Calculated properties

crystal & space group & functional & result \\
\hline
cubic SnMnRb2Cl6 & Fm-3m & r²SCAN+U+rVV10 & Mn-site μ_spin magnitude (incl. SOC) 4.43 μB \\
monoclinic TaMnSr2O6 & C2/m & r²SCAN+U & Mn-site μ_spin magnitude (incl. SOC) 3.33 μB \\
rhombohedral MnCaLi2I6 & R3 & r²SCAN+U+rVV10 & Mn-site μ_spin magnitude (incl. SOC) 4.63 μB \\
KNpSnBr6 & P-31c & r²SCAN+rVV10 & Np-site μ_spin magnitude (incl. SOC) 3.63 μB; total spin magnetic moment with spin-orbit coupling 3.88 μB per formula unit \\
trigonal RuAlPbO6 & P-31c & DFT (r2SCAN) & Ru-site μ_spin magnitude (incl. SOC) 1.44 μB \\
monoclinic UIn3I2Cl6 & C2/m & r²SCAN+U & U-site μ_spin magnitude (incl. SOC) 2.50 μB \\
Sn2VF6 & C2/m & r²SCAN+U+rVV10 & V-site μ_spin magnitude (incl. SOC) 2.23 μB \\
tetragonal Bi2WTi4 & I4/mcm & DFT (r2SCAN) & Ti-site μ_spin magnitude (incl. SOC) 0.22 μB \\
tetragonal FeFr3Cl5 & I4/mcm & r²SCAN+U+rVV10 & Fe-site μ_spin magnitude (incl. SOC) 3.48 μB; total spin magnetic moment with spin-orbit coupling 4.00 μB per formula unit \\
trigonal NpHgNaBr6 & P312 & r²SCAN+U & Np-site μ_spin magnitude (incl. SOC) 3.63 μB \\
monoclinic PaNa2Rb2Se4 & C2/m & r²SCAN+rVV10 & Pa-site μ_spin magnitude (incl. SOC) 0.91 μB \\
tetragonal UBaKS4 & I4mm & r²SCAN+rVV10 & U-site μ_spin magnitude (incl. SOC) 1.05 μB \\
Tl3UI7 & P1 & r²SCAN+U & U-site μ_spin magnitude (incl. SOC) 1.97 μB; total spin magnetic moment with spin-orbit coupling 1.92 μB per formula unit \\
rhombohedral Np3CrTl3Se8 & R-3m & r²SCAN+rVV10 & Cr-site μ_spin magnitude (incl. SOC) 3.10 μB; Np-site μ_spin magnitude (incl. SOC) 3.33 μB \\
triclinic CeTlGeS4 & P-1 & r²SCAN+rVV10 & Ce-site μ_spin magnitude (incl. SOC) 0.98 μB; total spin magnetic moment with spin-orbit coupling 0.99 μB per formula unit \\
trigonal WMnBaO6 & P312 & r²SCAN+U & Mn-site μ_spin magnitude (incl. SOC) 2.64 μB; total spin magnetic moment with spin-orbit coupling 3.00 μB per formula unit \\